Formula & Space group & Case & Functional & Remark & Result \\
\hline
wurtzite AlN & - & Ni$_{\mathrm{Al}}$ defect, defect conc. 1E20/cm3, q = -1, 2 unpaired e⁻, directional avg., excl. free-carrier scattering & PBEsol (partly with r2SCAN force constants) + T-matrix and Boltzmann transport & the same calculation in r2SCAN missed its lab check on dopants that give free carriers; the defect's scattering is probably a little low; leaves out scattering by the defect's spin or reorientation; from a small supercell, whose images affect the defect strongly; sensitive to a small gap between the defect's levels & κ$_{ph}$ at room temperature for a 20 nm phonon-boundary scattering length 27.2 W/m-K; κ$_{ph}$ at room temperature for a 100 nm phonon-boundary scattering length 53.2 W/m-K; κ$_{ph}$ at room temperature for a 1000 nm phonon-boundary scattering length 80.7 W/m-K \\
β-Ga$_2$O$_3$ & C2/m, no. 12 & Ba$_{\mathrm{Ga}}$ defect, tetrahedral Ga position, defect charge -1, defect conc. 1E20/cm³, carrier–phonon scattering omitted, directional avg. & r2SCAN + T-matrix and Boltzmann transport & this method missed its lab check on dopants that give free carriers & lattice thermal conductivity at room temperature with defect scattering from the mass difference only 17.2 W/m-K \\
m-HfO$_2$ & - & P$_{\mathrm{O}}$ defect, P displaced from the 3-coordinated O site on relaxation, 1×10²⁰ defects per cm³ of charge -1, orientation average, excluding phonon scattering by free carriers & r2SCAN + T-matrix and Boltzmann transport & this method missed its lab check on dopants that give free carriers; the defect's scattering is probably a little low; the host's anharmonic force constants fit less well than usual & LTC at room temperature with the defect modelled solely by changes in interatomic force constants 10.1 W/m-K \\
4H-SiC & P63mc & Ti on C's site, 4H polytype, hexagonal (h) C site, charge +1, 1 unpaired electron, Ti relaxed off the site, like an interstitial beside a vacancy, no free-carrier scattering, averaged over directions & PBEsol (partly with r2SCAN force constants) + T-matrix and Boltzmann transport & the same calculation in r2SCAN missed its lab check on dopants that give free carriers; the defect's scattering is probably a little low; leaves out scattering by the defect's spin or reorientation; from a small supercell, whose images affect the defect strongly & 300 K lattice thermal conductivity at a defect density of 1E17 cm-3 423 W/m-K; lattice thermal conductivity κ$_L$ (300 K, 1e18 defects/cm³) 403 W/m-K; k$_L$ (300 K, defect conc. 1e19 cm⁻³) 301 W/m-K; lattice thermal conductivity κ$_L$ (300 K, 1e20 defects/cm³) 147 W/m-K \\